Calculated properties

Compound  Space group  System  Theory  Remark  Result
HfVSeTe3  Pm  on the lattice of HfNbSeTe3  rVV10  -  density of states within about 0.2 eV of the Fermi level 0.507 states/eV per atom; spin polarisation near the Fermi level 63.50 %; shear modulus (Hill average) 15.51 GPa; Young's modulus (Hill average) 39.30 GPa; largest spin moment on one atom 1.502 μB; Poisson's ratio (Hill average) 0.267
Al6PtNiRh4  #123  -  WC  -  density of states within about 0.4 eV of the Fermi level 0.362 states/eV per atom
GaLiCo4Ge2  #123  -  DFT-r2SCAN  -  volume 11.1 Å³/atom
Sn5CdFe  #40  -  PET-OMat-S (machine-learned potential)  without LO-TO splitting  highest zone-center phonon frequency 210 cm-1